DFT results

DFT-r2SCAN predicts that the BiBa4O6(11-20) surface in R-3c, No. 167 (terminated by half a layer of Ba2Bi2 over 2 O) has a change in distance of the outermost Bi atoms from the slab midplane on relaxation of -0.11 Å and a change in distance of the outermost Ba atoms from the slab midplane on relaxation of 0.09 Å.
DFT-r2SCAN gives a neutral O vacancy (V_O) in sillenite Bi12SiO20 (Wyckoff position 24f (0.01, 0.37, 0.75), in the O-rich limit) a defect formation energy without geometry optimisation of 3.63 eV and a net moment change of 0.0 Bohr magnetons.
DFT-r2SCAN predicts that the (0001) surface of Ba3Ru2IrO9 in R-3m (ending in 3 O over Ba and, on the other side, ending in Ru over BaO3) has an averaged surface energy E_surf of 1.28 J m-2 and a half the trace of the mean surface stress tensor (tensile positive) of -1.5 N/m.
r²SCAN with HSE06 band edges predicts that Sb substituting for Sn (Sb_Sn) in SnCdCu2Se2S2 in Fmm2, No. 42 has a no. of unpaired electrons for defect charge +1 of 0.00 and a no. of unpaired electrons for defect charge 0 of 1.
r²SCAN+rVV10 gives a random alloy of W0.949Sn0.051S2 in R3m a formation energy from the elements of -0.8 eV/atom.
r²SCAN+rVV10 predicts that the (010) surface of SnSiS3 in P21/c (ending in Sn over S and S) has an azimuthally averaged tensile surface stress of 0.2 N/m.
r²SCAN+rVV10 gives the Mg3Sb2(01-11) surface in P-3m1, No. 164 (terminated by Sb over Mg) a surface energy per unit area of 0.7 J m-2.
r²SCAN+U+rVV10 predicts that the AuCoF6(-212) surface in P-1, No. 2 (terminated by half a layer of F over half a layer of F and F) has a filled surface-state level above Ev of 0.23 eV and an azimuthally averaged tensile surface stress of 0.2 N/m.